First-principles data

surface step CH₃N(CH)CH₃* + O* → CH₃N(C)CH₃* + OH* on the (0001) face of ruthenium | harmonic transition-state theory on RPBE//rev-vdW-DF2 | log10(kf/s⁻¹) at 200 °C, per site at unit coverages: 2.0 | log10(kf/s⁻¹) at 300 °C, per site at unit coverages: 4.1 | log10(kf/s⁻¹) at 400 °C, per site at unit coverages: 5.5 | log10 of the reverse rate constant in s⁻¹ at 300 °C, per site at unit coverages: 2.8
bond-breaking step MoBr₄* → MoBr₃* + Br* on bromine-precovered molybdenum (110), 5.3 Br nm⁻², simulation cell of 1.12 nm² in the surface plane | harmonic transition-state theory on optB88-vdW//rev-vdW-DF2 (remark: the same calculation in rev-vdW-DF2 missed its lab check on clean surfaces' barriers; it may split as it lands; the barrier may be too high, as the path starts above the reactants' lowest state; no saddle, and the path may rise further) | decadic logarithm of the forward rate coefficient in s⁻¹ at 200 °C: 7.3 | decadic logarithm of the forward rate coefficient in s⁻¹ at 300 °C: 8.3 | decadic logarithm of the forward rate coefficient in s⁻¹ at 400 °C: 8.9
C5H6(ad) → C5H5(ad) + H(ad) on the (111) facet of Rh | harmonic transition-state theory on optB88-vdW//rev-vdW-DF2 (remark: the same calculation in rev-vdW-DF2 missed its lab check on barriers) | decadic logarithm of the forward rate coefficient in s⁻¹ at 200 °C: 10.1 | decadic logarithm of the forward rate coefficient in s⁻¹ at 300 °C: 10.7 | decadic logarithm of the forward rate coefficient in s⁻¹ at 400 °C: 11.1 | log10 of the reverse rate constant in s⁻¹ at 300 °C, per site at unit coverages: 4.9 | reactive sticking coefficient at 300 °C (log10): 0.0